Calculated properties

Within GGA-PBEsol, InAlSe2 in C2/c is found to have an enthalpy of formation of -0.6 eV per atom.
Pb6 Se5 Te1 in P-3m1 was studied in MS0 (remark: doubtful: it includes the strain energy of another functional's geometry), where its enthalpy of formation equals -0.5 eV per atom.
Within GGA-PBEsol, Cr substituting for Ti in L12 TiPt3 in Pm-3m (1 in 8) (remark: doubtful) is found to have an electronic DOS in a window of about ±0.4 eV centered on the Fermi energy of 0.572 states/eV per atom.
Within GGA-PBEsol, a cobalt atom occupying a tin lattice site in stannite Cu2CdSnS4 (1 out of 4) (remark: doubtful: the moment doesn't fit the electron count, so bands are partly filled on this k-mesh) is found to have a total spin magnetic moment of the cell of 2.084 μ_B and a highest spin magnetic moment among all atomic sites of 1.520 μ_B.
Ag10 Cu5 Fe1 in Cm (short dopant–dopant distance) was studied in SevenNet-0 (machine-learned potential), where its pair interaction energy (negative = attractive) equals -0.443 eV.
Cd1 Pb2 Se3(10-10) surface in P-3m1 (7.3 Å thick film) was studied in HSE, where its ionization energy equals 5.2 eV.
Within r²SCAN, neutral antisite niobium on the aluminum sublattice in Al4 Nb2 Y1 in I4/mmm (supercell of 28 atoms) is found to have a mean radial displacement of the defect's first coordination shell (positive outward) of 0.000 Å and a max. displacement of host atoms of 0.122 Å.
Pd1 Pt3 Si8 in C2/m was studied in AM05 (remark: doubtful: it includes the strain energy of another functional's geometry), where its enthalpy of formation equals -0.5 eV per atom.
Within GGA-PBEsol, Cs1 Li1 Pb1 Se2(1 0 0) surface in C2/m (7.6 Å thick film) is found to have an electron affinity (EA) of 2.6 eV.
Mg2 Pb1 S3(11-20) surface in P-3m1 (3.8 Å thick film) was studied in HSE, where its ionization energy equals 6.2 eV.
A neutral Cr vacancy in CrSi2 in Fddd (36-atom cell) was studied in GGA-PBEsol, where its calculated electronic gap between occupied and empty levels equals 0.000 eV.
Within r²SCAN, a silver atom occupying an aluminum lattice site in fluorite-type PtAl2 in Fm-3m (1 out of 16) is found to have a unit-cell edge length a of 5.924 Å, a mean dopant–neighbour distance over the 4 closest atoms of 2.665 Å and a ΔV/V (per-atom volumes) of 0.990 %.
Within evGW0@r²SCAN, ordered Al0.8In0.2P0.6Sb0.4 in Imm2 is found to have a calculated band gap of 1.5 eV.
Within SCAN+rVV10, the (001) surface of NiCuTe in P4/nmm (17.3 Å film) is found to have an electron work function of 4.3 eV.
Within vdW-DF2, Co1 Fe7 in Pmmm is found to have an electronic DOS in a window of about ±0.4 eV centered on the Fermi energy of 0.940 states/eV per atom, a spin polarisation of the electronic states near the Fermi level of 17.43 % and a highest spin magnetic moment among all atomic sites of 2.506 μ_B.
C11b Cr2Al in I4/mmm was studied in DFT-LDA, where its electronic DOS in a window of about ±0.4 eV centered on the Fermi energy equals 0.797 states/eV per atom.